First-principles data

rutile (titania), barium replacing titanium by DD-RSH-CAM => transition level ε(0/2-) measured from the VBM 1.69 eV, transition level ε(0/2-) measured down from the CBM 2.38 eV
elementary step Al(CH3CH(CH2)CH3)2* + RhCl(CO)2* → Al(CH3CH(CH2)CH3)2Cl* + Rh(CO)2* on RhAl(110) with mixed Al/Rh termination by r2SCAN+rVV10//rev-vdW-DF2 (remark: the same calculation in rev-vdW-DF2 missed its lab check) => activation barrier from reactants adsorbed at infinite separation 0.48 eV